DFT results

- TiSi3C4 [R3m]: DFT-PBEsol volume 11.0 Å³ per atom